{"compound": "RhScYZn", "space_group": "F-43m, No. 216", "method": "r2SCAN", "plasma energy [eV]": 5.44, "square root of the mean-square Fermi velocity [×10⁵ m/s]": 6.18, "figure of merit ρ0λ [×10⁻¹⁶ Ω m²]": 10.5}
{"compound": "SeSiY2", "space_group": "C2/c, No. 15", "method": "r2SCAN", "plasma energy [eV]": 1.89, "square root of the mean-square Fermi velocity [×10⁵ m/s]": 5.13, "figure of merit ρ0λ [×10⁻¹⁶ Ω m²]": 73.7, "lowest Drude plasma frequency [eV]": 1.72, "largest principal value of ωp [eV]": 2.08, "best-axis ρλ [×10⁻¹⁶ Ω m²]": 61.1}
{"compound": "HfSnSe4", "space_group": "P2/m", "method": "r2SCAN+rVV10", "plasma energy [eV]": 0.95, "square root of the mean-square Fermi velocity [×10⁵ m/s]": 2.73, "figure of merit ρ0λ [×10⁻¹⁶ Ω m²]": 169, "lowest Drude plasma frequency [eV]": 0.81, "largest principal value of ωp [eV]": 1.05, "best-axis ρλ [×10⁻¹⁶ Ω m²]": 130}
{"compound": "Br4CClSc4", "space_group": "C2/m, No. 12", "method": "r2SCAN+rVV10", "plasma energy [eV]": 1.86, "square root of the mean-square Fermi velocity [×10⁵ m/s]": 2.54, "figure of merit ρ0λ [×10⁻¹⁶ Ω m²]": 41.9, "lowest Drude plasma frequency [eV]": 0.52, "largest principal value of ωp [eV]": 3.03, "best-axis ρλ [×10⁻¹⁶ Ω m²]": 17.7}